Computed values

tetragonal perovskite HfSrO3 by GGA-PBE => density 7.504 g/cm³, mean distance to the nearest neighbour 2.194 Å, lattice constant a 5.779 Å, lattice constant c 8.325 Å, mean distance from the Hf site to its 6 nearest neighbours 2.085 Å [observed: HfSrO3 (perovskite): density 7.74 g/cm³ (from unit-cell volume)]
TlCsCl3 [Fm-3m, cubic], uniaxially strained by -1% along [110] by r²SCAN => density 4.248 g/cm³, mean distance to the nearest neighbour 2.903 Å, shortest distance from Cl to its first shell of neighbours 2.604 Å, longest distance from Cl to its first shell of neighbours 2.976 Å, mean transverse strain 0.415 %